crystal, space group, functional, heat of formation [eV/atom]
PtPd3Si3Ge, Cc, GGA-PBEsol, -0.60
Pd3BiSbSe2, C2/m, RPBE, -0.35